First-principles data

| formula | space group | theory | shear modulus (Hill average) [GPa] | Young's modulus (Hill average) [GPa] | Poisson's ratio (Hill average) | Vickers hardness (empirical estimate) [GPa] | longitudinal speed of sound in a polycrystal [km/s] | transverse speed of sound in a polycrystal [km/s] |
|---|---|---|---|---|---|---|---|---|
| InGa2P2Sb | Imm2 | DFT (LDA) | 36.31 | 92.78 | 0.278 | 5.482 | 4.816 | 2.671 |